Simulation summary

Na4Mg4SbP3 (Cm); BLYP; calculated band gap: 0.37 eV
LiF (Fm-3m), neutral F interstitial, 32-atom cell; DFT-r2SCAN; maximum host-atom displacement Δr_max: 0.873 Å
Cd3Se2S (Cmc21), (010) surface, 3.7 Å film; DFT-r2SCAN; valence band maximum below the vacuum level: 5.88 eV
SnSi5 (Pm); DFT-PBEsol (remark: doubtful: the gap is so narrow that the bands may be crossed or inverted); calculated band gap: 0.13 eV
delafossite PdCoO2(11-20), slab thickness = 7.2 Å; DFT-PBEsol (remark: doubtful: it includes the strain energy of another functional's geometry); E_surf: 1.76 J m⁻²
nickel oxide (NiO) (R-3m); PW91; largest single-site spin moment (m_max): 1.355 Bohr magnetons; vs lab value: ordered moment = 1.8 μB (NaCl type, rhombohedrally distorted, for Ni)
CdHgTe2(11-20) (P3m1), slab thickness = 4.6 Å; DFT-HSE06; calculated band gap: 2.60 eV
Janus PtSSe (P3m1), 2D slab, 1L nanosheet; DFT (LDA) (remark: doubtful); electron affinity (EA): 4.31 eV